{"formula": "Ba8Sr8Ca7MgMo8O48", "sg": "F-43m", "xc": "r²SCAN", "energy of formation [eV per atom]": -2.91}